Computed values

1. interstitial H atom just below the stepped (10-15) surface of ruthenium, the most weakly bound atom of an adsorbed layer of 9.9 H atoms/nm² (10 per cell), with the others left on the surface, most stable site up to 2.15 Å deep: rev-vdW-DF2 wavenumber ν̃ of the lowest of three localised hydrogen vibrations in a static lattice 786 cm⁻¹, H vibrational frequency (second highest of three modes, frozen lattice) 867 cm⁻¹, highest of the three H normal-mode frequencies in a rigid host 1002 cm⁻¹